Computed values

## Ca2Cu3Ga [R-3m]
HSE06 results
heat of formation: -0.18 eV atom⁻¹

## CsKNa2Mg4P4 [I4mm]
r2SCAN results
heat of formation: -0.74 eV atom⁻¹

## Sc6MnTeSe [P-62m, #189]
HSE06 results
remark: doubtful: it includes the strain energy of another functional's geometry
heat of formation: -0.69 eV atom⁻¹

## Ga2TiO5 [Cmcm]
LDA results
remark: doubtful: it includes the strain energy of another functional's geometry
heat of formation: -2.58 eV atom⁻¹

## ScTaN2O [Fmmm]
SCAN results
remark: doubtful: it includes the strain energy of another functional's geometry
heat of formation: -1.92 eV atom⁻¹

## Ca5Bi2OSe [P4/mmm, #123]
LAK results
remark: doubtful: it includes the strain energy of another functional's geometry
heat of formation: -1.68 eV atom⁻¹

## LiSc4Ir2 [R-3m, #166]
PET-OMat-S (machine-learned potential) results
heat of formation: -0.70 eV atom⁻¹

## Sc6Bi2SbTe3 [C2/m, #12]
HSE06 results
remark: doubtful: it includes the strain energy of another functional's geometry
heat of formation: -1.12 eV atom⁻¹

## Ca4Se3 [R-3m, #166]
r2SCAN results
heat of formation: -1.95 eV atom⁻¹

## GaAl2N2As [P3m1, #156]
r2SCAN results
heat of formation: -0.78 eV atom⁻¹

## Bi3InS2Te4 [R3m, #160]
r2SCAN results
remark: doubtful: it includes the strain energy of another functional's geometry
heat of formation: -0.34 eV atom⁻¹

## ZrSe5 [Cmcm]
SevenNet-l3i5 (machine-learned potential) results
remark: doubtful: it includes the strain energy of another functional's geometry
heat of formation: -0.63 eV atom⁻¹

## Zr3TiNb2Ge4 [Amm2, #38]
PET-MAD-S 1.6 (machine-learned potential) results
heat of formation: -0.78 eV atom⁻¹

## TiCoGa2 [Cmcm, #63]
LDA results
remark: doubtful: it includes the strain energy of another functional's geometry
heat of formation: -0.49 eV atom⁻¹

## Ni4Au2Ag3 [C2/m, #12]
PET-OMat-S (machine-learned potential) results
heat of formation: 0.16 eV atom⁻¹

## Sn4SSe3 [Cmmm]
PET-OMat-S (machine-learned potential) results
heat of formation: -0.43 eV atom⁻¹